{"compound": "TlLaBr6", "space_group": "F222", "method": "r2SCAN+rVV10", "density [g/cm³]": 3.45, "energy above competing phases [meV/atom]": 124, "cohesive energy [eV/atom]": 3.25}
{"compound": "ellisite (Tl3AsS3)", "method": "r2SCAN+rVV10", "density [g/cm³]": 6.91, "energy above competing phases [meV/atom]": 94, "cohesive energy [eV/atom]": 3.07, "experimental value": "density = 7.04 g/cm³ (ellisite, X-ray density, X-ray diffraction)"}
{"compound": "Cd1 F5 Tl3", "space_group": "#129", "method": "r2SCAN+rVV10", "density [g/cm³]": 8.08, "energy above competing phases [meV/atom]": 26, "cohesive energy [eV/atom]": 3.50}
{"compound": "VO2", "space_group": "Pmn21", "method": "r2SCAN+U", "density [g/cm³]": 4.65, "energy above competing phases [meV/atom]": -10, "experimental value": "VO2 (monoclinic, P21/c): density = 4.65 g/cm³ (X-ray density)"}
{"compound": "B1 Co1 Re1", "space_group": "#62", "method": "r²SCAN", "density [g/cm³]": 14.48, "energy above competing phases [meV/atom]": 27, "cohesive energy [eV/atom]": 6.37, "states at Fermi level [per eV per atom]": 0.62}
{"compound": "H3 Li1 V1", "space_group": "#167", "method": "r²SCAN", "density [g/cm³]": 2.43, "cohesive energy [eV/atom]": 2.99}
{"compound": "Ag1 Cl4 Rb2", "space_group": "#123", "method": "r2SCAN+rVV10", "density [g/cm³]": 3.09, "energy above competing phases [meV/atom]": 49, "cohesive energy [eV/atom]": 3.02}
{"compound": "Mn1 Se2 Tl1", "space_group": "#119", "method": "r²SCAN", "density [g/cm³]": 6.58, "cohesive energy [eV/atom]": 3.16, "states at Fermi level [per eV per atom]": 0.44}
{"compound": "Na2 O4 Ti1 Zn1", "space_group": "#4", "method": "r²SCAN", "density [g/cm³]": 3.36, "energy above competing phases [meV/atom]": 20, "cohesive energy [eV/atom]": 4.85}
{"compound": "cubic Rb3Sb", "space_group": "Fm-3m", "method": "r²SCAN", "density [g/cm³]": 3.63, "energy above competing phases [meV/atom]": 13, "cohesive energy [eV/atom]": 1.70, "experimental value": "Rb3Sb (cubic): density = 3.64 g/cm³ (X-ray density)"}
{"compound": "SnNb2O6", "space_group": "C2/c", "method": "r2SCAN+rVV10", "density [g/cm³]": 5.75, "energy above competing phases [meV/atom]": -31, "cohesive energy [eV/atom]": 6.43}
{"compound": "copper(II) bromide", "space_group": "#14", "method": "r2SCAN+rVV10", "density [g/cm³]": 5.14, "cohesive energy [eV/atom]": 2.76, "experimental value": "CuBr2 (C2/m): cohesive energy = 2.27 eV per atom (heats of formation); CuBr2 (monoclinic, C2/m): density = 4.77 g/cm³"}
{"compound": "Cr3 Fe2 Mg1 O8", "space_group": "#166", "method": "r²SCAN", "density [g/cm³]": 4.83, "energy above competing phases [meV/atom]": 6, "cohesive energy [eV/atom]": 5.42, "states at Fermi level [per eV per atom]": 0.47}
{"compound": "Be1 Li2 O2", "space_group": "#45", "method": "r²SCAN", "density [g/cm³]": 2.38, "energy above competing phases [meV/atom]": 37, "cohesive energy [eV/atom]": 4.88}
{"compound": "FeCr2Cl6", "space_group": "Pnnm", "method": "r2SCAN+U+rVV10", "density [g/cm³]": 3.16, "energy above competing phases [meV/atom]": 19}
{"compound": "NbS3", "space_group": "P21/m", "system": "no spin", "method": "r2SCAN+rVV10", "density [g/cm³]": 4.21, "cohesive energy [eV/atom]": 4.92, "states at Fermi level [per eV per atom]": 0.33, "experimental value": "NbS3 (distorted ZrSe3 type, P-1): density = 4.143 g/cm³"}
{"compound": "F2 O1 V2", "space_group": "#164", "method": "r2SCAN+U", "density [g/cm³]": 4.50, "energy above competing phases [meV/atom]": 67}
{"compound": "silicon carbide", "space_group": "#136", "method": "GGA-PBE", "density [g/cm³]": 3.04, "energy above competing phases [meV/atom]": 80, "cohesive energy [eV/atom]": 6.33, "experimental value": "SiC (phase not stated): density = 3.2 g/cm³ (fiber), cohesive energy = 294.9 kcal/mol"}
{"compound": "Rh1 Th1", "space_group": "#62", "method": "r²SCAN", "density [g/cm³]": 11.96, "energy above competing phases [meV/atom]": 28, "cohesive energy [eV/atom]": 6.66, "states at Fermi level [per eV per atom]": 0.65}
{"compound": "F6 Ti1 V1", "space_group": "#163", "method": "GGA-PBE", "density [g/cm³]": 3.35, "energy above competing phases [meV/atom]": 29, "cohesive energy [eV/atom]": 5.33}
{"compound": "Cu1 Li1 Mg1 Pd1", "space_group": "#129", "method": "GGA-PBEsol", "density [g/cm³]": 6.03, "states at Fermi level [per eV per atom]": 0.32}
{"compound": "potassium azide", "space_group": "#12", "method": "r²SCAN", "density [g/cm³]": 2.02, "energy above competing phases [meV/atom]": 23, "cohesive energy [eV/atom]": 3.97, "experimental value": "KN3 (I4/mcm): density = 2.04 g/cm³ (293 K)"}
{"compound": "ScGa", "space_group": "Pm-3m", "method": "r²SCAN", "density [g/cm³]": 5.11, "cohesive energy [eV/atom]": 4.07, "states at Fermi level [per eV per atom]": 0.39}
{"compound": "SOF2", "space_group": "Pnma", "method": "r2SCAN+D4", "density [g/cm³]": 2.27, "energy above competing phases [meV/atom]": 6}